Simulation summary

Crystal; Symmetry; System; Theory; Result
MnZr6S2; P31m; neutral interstitial argon atom (Ar_{i}), 27-atom cell, chemical potentials of the pure elements; DFT-PBEsol; formation energy 6.45 eV
AgTa2F12; P-1; ultrathin sheet, 2 ML; DFT (LDA); density of states within about 0.2 eV of the Fermi level 0.381 states/eV per atom